Calculated properties

Compound	Symmetry	System	Functional	Remark	Result
Pt$_{5}$NiAl$_{9}$	#156	neutral Al vacancy (site 4 of 9), 45-atom cell	r2SCAN+rVV10	doubtful	DOS within ~0.4 eV of E$_{F}$ 0.229 states/eV per atom
TaPt$_{2}$SSe$_{5}$	#156	neutral Se vacancy (site 5 of 5), 36-atom cell	rVV10	-	DOS within ~0.4 eV of E$_{F}$ 0.378 states/eV per atom
Hf$_{2}$InN	#194	neutral Hf antisite on the In site, 32-atom cell	HSE06	-	DOS within ~0.4 eV of E$_{F}$ 0.348 states/eV per atom
Ti$_{5}$Ni$_{3}$	#123	Mn substituting for Ti (14-fold site), 1 in 20	r2SCAN+rVV10	-	DOS within ~0.4 eV of E$_{F}$ 0.978 states/eV per atom
Ca5Pb3	P63/mcm	Ga substituting for Pb, 1 in 12	HSE12s	-	DOS within ~0.4 eV of E$_{F}$ 0.470 states/eV per atom
ZnSn2	Fm-3m	-	PBEsol	doubtful	DOS within ~0.4 eV of E$_{F}$ 0.327 states/eV per atom
Mo$_{2}$IrRh	#25	neutral Rh antisite on the Mo site (site 1 of 2), 32-atom cell	HSE06	-	DOS within ~0.4 eV of E$_{F}$ 0.550 states/eV per atom
Zr$_{3}$RuRh$_{2}$	#164	Hf substituting for Zr (next to 5 Rh and 3 Ru), 1 in 18	r2SCAN	-	DOS within ~0.4 eV of E$_{F}$ 0.838 states/eV per atom
Pt$_{2}$CuAl	#123	-	HSE12s	-	DOS within ~0.4 eV of E$_{F}$ 0.185 states/eV per atom
ordered Ba$_{0.5}$Ca$_{0.5}$O$_{10}$	#139	-	rev-vdW-DF2	-	DOS within ~0.4 eV of E$_{F}$ 0.871 states/eV per atom
TaRhCo$_{4}$	#216	Sc substituting for Ta, 1 in 4	optB86b-vdW	-	DOS within ~0.4 eV of E$_{F}$ 1.363 states/eV per atom; spin polarization P close to the Fermi level -57.69 %; net spin magnetisation per cell 23.47 μB; largest atomic spin magnetic moment 1.435 μB
Ti17PbO18	R3m	-	BEEF-vdW	-	DOS within ~0.4 eV of E$_{F}$ 0.239 states/eV per atom
tetragonal Co1 Cu2 Hf2 Ir1 Sc2	No. 115	-	r2SCAN	-	DOS within ~0.4 eV of E$_{F}$ 0.648 states/eV per atom
Ba3Al2Bi4	C2/m	-	MS0	-	DOS within ~0.4 eV of E$_{F}$ 0.176 states/eV per atom
Ta$_{4}$Nb$_{3}$	#166	-	r2SCAN	-	DOS within ~0.4 eV of E$_{F}$ 1.300 states/eV per atom
Mg6Ir4ZnCdSi4	Cm	-	r2SCAN	-	DOS within ~0.4 eV of E$_{F}$ 0.210 states/eV per atom; mixing energy relative to Mg$_{3}$Ir$_{2}$ZnSi$_{2}$ and Mg$_{3}$Ir$_{2}$CdSi$_{2}$ in the P3m1 structure 3.544 meV per atom
Ta$_{4}$CoAl	#124	-	HSEsol	-	DOS within ~0.4 eV of E$_{F}$ 0.598 states/eV per atom
PtNb$_{2}$S$_{4}$Se$_{2}$	#12	neutral Nb vacancy, 27-atom cell	r2SCAN+rVV10	-	DOS within ~0.4 eV of E$_{F}$ 0.228 states/eV per atom
TiV5Sb2	P-4m2	-	LDA	-	DOS within ~0.4 eV of E$_{F}$ 1.175 states/eV per atom
WAl$_{5}$	#182	La substituting for W, 25% La	PBEsol	-	DOS within ~0.4 eV of E$_{F}$ 0.323 states/eV per atom
La$_{2}$Pt$_{4}$Al$_{3}$Sn	#115	neutral Pt vacancy (site 1 of 3), 30-atom cell	BEEF-vdW	-	DOS within ~0.4 eV of E$_{F}$ 0.570 states/eV per atom
VAl$_{12}$	#204	-	r2SCAN+rVV10	-	DOS within ~0.4 eV of E$_{F}$ 0.494 states/eV per atom
Ca4MgAu	F-43m	In substituting for Mg, 1 in 4	BEEF-vdW	-	DOS within ~0.4 eV of E$_{F}$ 0.911 states/eV per atom
Mg$_{8}$In	#139	neutral N interstitial defect, 27-atom cell	r2SCAN	-	DOS within ~0.4 eV of E$_{F}$ 0.377 states/eV per atom
Pt$_{3}$Se$_{4}$Te$_{2}$	#146	-	r2SCAN-L	-	DOS within ~0.4 eV of E$_{F}$ 0.308 states/eV per atom
Ti3CrAl2C2	P3m1	V substituting for Ti (site 3 of 3), 1 in 12	HSEsol+SOC	-	DOS within ~0.4 eV of E$_{F}$ 0.341 states/eV per atom
Ta$_{5}$Se$_{8}$	#12	Te substituting for Se (site 1 of 3), 1 in 16	HSE12s	-	DOS within ~0.4 eV of E$_{F}$ 0.373 states/eV per atom
Zr$_{2}$Nb$_{2}$CN	#99	neutral Zr vacancy (next to 1 N), 24-atom cell	r2SCAN+SOC	-	DOS within ~0.4 eV of E$_{F}$ 0.716 states/eV per atom
TaCrN	#157	O substituting for N (site 2 of 2), 1 in 9	r2SCAN	-	DOS within ~0.4 eV of E$_{F}$ 0.705 states/eV per atom
Ag2CuSnTe4	I-42m	neutral H interstitial, 32-atom cell	LDA	-	DOS within ~0.4 eV of E$_{F}$ 0.371 states/eV per atom
Sr$_{2}$Au$_{3}$Zn$_{4}$Al	#21	Hg substituting for Au (5-fold site), 1 in 9	HSE06	-	DOS within ~0.4 eV of E$_{F}$ 0.392 states/eV per atom
Nb$_{3}$Rh	#223	-	BEEF-vdW	-	DOS within ~0.4 eV of E$_{F}$ 0.951 states/eV per atom